rev-vdW-DF2 run on hexagonal boron nitride, -3% biaxial strain in the (0001) plane, other dimensions held finished: average nearest-neighbor distance = 1.407 angstrom, minimum first-shell distance around B = 1.407 angstrom, first-shell B bond distance (max.) = 1.407 angstrom
DFT (PBE) run on CoPd₃Se₂Te₂ (No. 156), +2.4% biaxial strain in the (0001) plane, other dimensions held finished: average nearest-neighbor distance = 2.693 angstrom, minimum first-shell distance around Se = 2.589 angstrom, first-shell Se bond distance (max.) = 2.856 angstrom
DFT (r2SCAN) run on HfZr₅N₆ (hafnium zirconium nitride) (No. 187), +2% biaxial strain in the (10-10) plane, other dimensions held finished: average nearest-neighbor distance = 2.296 angstrom, minimum first-shell distance around Zr = 2.301 angstrom, first-shell Zr bond distance (max.) = 2.346 angstrom
DFT (PBE) run on RuMoSi4 (Cmme), on the lattice of NbMoSi4 finished: average nearest-neighbor distance = 2.552 angstrom, ⟨d⟩ from the Ru site to its 10 NNs = 2.668 angstrom
DFT (PBEsol) run on HgPS₂Se, nanosheet finished: average nearest-neighbor distance = 2.156 angstrom, thickness d from the bottommost to the topmost atom = 4.348 angstrom, a-axis length = 6.298 angstrom, unit-cell edge length b = 6.333 angstrom, ⟨d⟩ from the P site to its 3 NNs = 2.087 angstrom
DFT (r2SCAN) run on yttrium orthoscandate (No. 167), on the lattice of BiScO3 finished: average nearest-neighbor distance = 2.139 angstrom, ⟨d⟩ from the Y site to its 3 NNs = 2.210 angstrom
DFT (PBE) run on rhombohedral BaTiO3 (R3m), +2% uniaxial strain along [0001], other dimensions held finished: average nearest-neighbor distance = 2.053 angstrom, minimum first-shell distance around Ba = 2.814 angstrom, first-shell Ba bond distance (max.) = 3.049 angstrom
DFT (PBE) run on GaSbSe3, sheet, +1% biaxial strain in its plane finished: average nearest-neighbor distance = 2.710 angstrom, thickness d from the bottommost to the topmost atom = 8.181 angstrom, minimum first-shell distance around Se = 2.641 angstrom, first-shell Se bond distance (max.) = 2.936 angstrom
DFT (PBE) run on S₄Se₃Si₂TeTi₂, nanosheet finished: average nearest-neighbor distance = 2.414 angstrom, thickness d from the bottommost to the topmost atom = 3.173 angstrom, a-axis length = 6.774 angstrom, unit-cell edge length b = 12.45 angstrom, ⟨d⟩ from the Ti site to its 6 NNs = 2.539 angstrom
DFT (LDA) run on IMgPZn, nanosheet, +1% uniaxial strain in its plane, at right angles to a shortest lattice vector finished: average nearest-neighbor distance = 2.469 angstrom, thickness d from the bottommost to the topmost atom = 4.041 angstrom, minimum first-shell distance around I = 2.847 angstrom, first-shell I bond distance (max.) = 2.852 angstrom, resulting in-plane strain in the transverse direction = -0.370 %
DFT (r2SCAN) run on TiTa₂W₃ intermetallic (No. 10), +2.4% biaxial strain in the (100) plane, other dimensions held finished: average nearest-neighbor distance = 2.789 angstrom, minimum first-shell distance around W = 2.780 angstrom, first-shell W bond distance (max.) = 3.293 angstrom
DFT (PBE) run on BiSbSnTe₄, nanosheet, +3% uniaxial strain in its plane, at right angles to a shortest lattice vector finished: average nearest-neighbor distance = 3.108 angstrom, thickness d from the bottommost to the topmost atom = 11.10 angstrom, minimum first-shell distance around Bi = 3.078 angstrom, first-shell Bi bond distance (max.) = 3.307 angstrom, resulting in-plane strain in the transverse direction = -0.644 %
DFT (PBE) run on Fe₃NiC₄ (iron nickel carbide) (No. 8), on the lattice of Fe3NiB4 finished: average nearest-neighbor distance = 1.929 angstrom, avg. 1NN shell distance (C site) = 2.057 angstrom
DFT (PBEsol) run on molybdenum(IV) telluride, nanosheet, +4.8% uniaxial strain along a shortest lattice vector finished: average nearest-neighbor distance = 2.689 angstrom, thickness d from the bottommost to the topmost atom = 3.555 angstrom, minimum first-shell distance around Mo = 2.689 angstrom, first-shell Mo bond distance (max.) = 2.724 angstrom, resulting in-plane strain in the transverse direction = -1.194 %
DFT (PBEsol) run on ZrMoCN (P3m1), +3% shear strain between [0001] and [11-20] finished: average nearest-neighbor distance = 2.190 angstrom, minimum first-shell distance around Zr = 2.273 angstrom, first-shell Zr bond distance (max.) = 2.389 angstrom
DFT (PBE) run on Na3Ag2F5 (Immm), +2% uniaxial strain along [001], other dimensions held finished: average nearest-neighbor distance = 2.387 angstrom, minimum first-shell distance around Na = 2.325 angstrom, first-shell Na bond distance (max.) = 2.455 angstrom
PBE+D3(BJ) run on AgInCl₄ (silver indium chloride) (No. 12), on the lattice of AuInCl4 finished: average nearest-neighbor distance = 2.568 angstrom, ⟨d⟩ from the Ag site to its 4 NNs = 2.711 angstrom
DFT (PBE) run on GeInS₄Sb (No. 119), on the lattice of GeBiSbS4 finished: average nearest-neighbor distance = 2.697 angstrom, ⟨d⟩ from the In site to its 6 NNs = 2.744 angstrom
DFT (PBEsol) run on Co₃Cu₄Al₅ intermetallic (No. 35), on the lattice of Ir3Cu4Al5 finished: average nearest-neighbor distance = 2.372 angstrom, avg. 1NN shell distance (Co site) = 2.799 angstrom
DFT (LDA) run on KLaTi₂O₆ (potassium lanthanum titanium oxide) (No. 123), +3% uniaxial strain along [100], other dimensions held finished: average nearest-neighbor distance = 2.090 angstrom, minimum first-shell distance around K = 2.764 angstrom, first-shell K bond distance (max.) = 2.889 angstrom
DFT (PBEsol) run on potassium fluorohafnate (No. 15), +2% biaxial strain in the (001) plane, other dimensions held finished: average nearest-neighbor distance = 2.211 angstrom, minimum first-shell distance around Hf = 2.034 angstrom, first-shell Hf bond distance (max.) = 2.200 angstrom
DFT (PBE) run on Sn₂CdS₃ (tin cadmium sulfide) (No. 164), on the lattice of Sn2GeS3 finished: average nearest-neighbor distance = 2.835 angstrom, ⟨d⟩ from the Cd site to its 6 NNs = 2.774 angstrom
DFT (PBEsol) run on Mg₂PbZn₃Te₆ (magnesium lead zinc telluride) (No. 156), on the lattice of Mg2HgZn3Te6 finished: average nearest-neighbor distance = 2.669 angstrom, ⟨d⟩ from the Pb site to its 4 NNs = 3.038 angstrom
DFT (PBEsol) run on silver gallium diselenide (No. 156), on the lattice of AgInSe2 finished: average nearest-neighbor distance = 2.504 angstrom, ⟨d⟩ from the Ga site to its 4 NNs = 2.594 angstrom
DFT (r2SCAN) run on LaLuSi2O7 (C2), +6.75% shear strain between [100] and [010] finished: average nearest-neighbor distance = 1.742 angstrom, minimum first-shell distance around O = 1.617 angstrom, first-shell O bond distance (max.) = 1.670 angstrom
DFT (PBEsol) run on ordered Ge₀.₂₅Si₀.₇₅O₂ (No. 47), +0.75% shear strain between [001] and [100] finished: average nearest-neighbor distance = 1.785 angstrom, minimum first-shell distance around O = 1.765 angstrom, first-shell O bond distance (max.) = 1.892 angstrom
DFT (PBE) run on LiBeP (lithium beryllium phosphide) (No. 129), on the lattice of LiBeAs finished: average nearest-neighbor distance = 2.428 angstrom, ⟨d⟩ from the P site to its 4 NNs = 2.279 angstrom
DFT (r2SCAN) run on B20 iron monosilicide, +1.6% biaxial strain in the (001) plane, other dimensions held finished: average nearest-neighbor distance = 2.275 angstrom, minimum first-shell distance around Si = 2.275 angstrom, first-shell Si bond distance (max.) = 2.775 angstrom
DFT (PBEsol) run on Ag3Cu3Sn2 (Pm), -3% biaxial strain in the (001) plane, other dimensions held finished: average nearest-neighbor distance = 2.671 angstrom, minimum first-shell distance around Cu = 2.646 angstrom, first-shell Cu bond distance (max.) = 2.960 angstrom
DFT (PBE) run on InGaN2 (P3m1), +1.5% shear strain between [11-20] and [1-100] finished: average nearest-neighbor distance = 2.027 angstrom, minimum first-shell distance around N = 1.947 angstrom, first-shell N bond distance (max.) = 2.200 angstrom
DFT (PBEsol) run on MgScS2I (I-4m2), on the lattice of MgScSe2I finished: average nearest-neighbor distance = 2.643 angstrom, ⟨d⟩ from the S site to its 3 NNs = 2.559 angstrom
DFT (LDA) run on 3C-carborundum (No. 216), +2.4% uniaxial strain along [001], other dimensions held finished: average nearest-neighbor distance = 1.889 angstrom, minimum first-shell distance around Si = 1.889 angstrom, first-shell Si bond distance (max.) = 1.889 angstrom